## HfTi4N5 (space group R-3m), O substituting for N (site 2 of 3), 20% O
r²SCAN results
electronic DOS in a window of about ±0.4 eV centered on the Fermi energy: 0.427 states/eV per atom

## Hf2InC MAX phase, Zn substituting for In, 1-in-8 replacement
r2SCAN+rVV10 results
electronic DOS in a window of about ±0.4 eV centered on the Fermi energy: 0.278 states/eV per atom

## trigonal HfNbS4 (space group P-3m1, no. 164)
LDA results
electronic DOS in a window of about ±0.4 eV centered on the Fermi energy: 0.355 states/eV per atom

## CoNiAl2 (space group P4/mmm), Zn substituting for Co, 1 in 8
PW91 results
electronic DOS in a window of about ±0.4 eV centered on the Fermi energy: 0.490 states/eV per atom
electron spin polarization in an energy window around EF: -0.07 %
net spin magnetization integrated over the cell: 2.205 μ_B
max. atomic spin moment ms: 0.453 μ_B